DFT-HSE06 predicts that Ba₃Ge₄Se (I4/mcm) has a calculated min. direct gap of 0.90 eV and a calculated fundamental gap including spin–orbit effects of 0.91 eV.

DFT-r2SCAN predicts that the (111) surface of BaNbF7 (Pa-3) has a γ_surf of 0.4 J/m^2.

DFT-r2SCAN gives a neutral nitrogen vacancy (V_N) in CaTiN₂ (I-42d) (N-rich chemical potentials) a formation enthalpy of 4.1 eV.

r2SCAN+rVV10 predicts that Na2Ba2HgPo2Te (R-3m) has a shear modulus μ of 16 GPa and an E-modulus of 39 GPa.